Formula, Space group, Method, Remark, Carrier thermal conductivity at 300 K according to the Wiedemann–Franz law [W/mK], Ratio of bulk to shear moduli (K/G), Longitudinal wave velocity [km s⁻¹], Shear wave velocity [km s⁻¹], Average speed of sound [km s⁻¹], T_D [K], Minimum lattice thermal conductivity [W/mK]
Mg2IrAg2, I4/mmm, r2SCAN meta-GGA, "metallic, and in good metals electrons carry most of the heat", 120, 2.16, 4.19, 2.24, 2.50, 293, 0.75